Simulation summary

| crystal | system | method | remark | impurity segregation energy at the preferred site with respect to an interstitial position in bulk W (negative = exothermic) [eV] |
|---|---|---|---|---|
| B at the coincidence interface of W(001) with TiN(001) | one solute atom per 0.80 nm², matched at 8:9 surface cells, rotated by 45°, TiN strained by -0.2% and -0.2% | r2SCAN meta-GGA | not checked against measurements; an idealized interface, with no sites tried inside the TiN | -4.18 |
| boron solute at the Σ3[11̄0](112) symmetrical tilt grain boundary in body-centered cubic tungsten | solute concentration at the boundary of 1 atom/0.74 nm² | DFT (PBEsol) | the same calculation in r2SCAN missed its lab check | -1.64 |